Simulation summary

crystal & symmetry & theory & G_VRH [GPa] & modulus of elasticity (Hill average) [GPa] & single-crystal elastic constant C11 [GPa] & single-crystal elastic constant C12 [GPa] & single-crystal elastic constant C13 [GPa] & single-crystal elastic constant C33 [GPa] \\
\hline
tetragonal Ir2 Nb5 Ta1 & P-4m2, tetragonal & SevenNet-l3i5 (machine-learned potential) & 43.67 & 123.2 & 304.6 & 197.0 & 195.1 & 290.4 \\
tetragonal Al6 As5 P1 & P-4m2, tetragonal & PET-MAD-S 1.6 (machine-learned potential) & 41.10 & 103.0 & 133.1 & 24.83 & 51.21 & 106.0 \\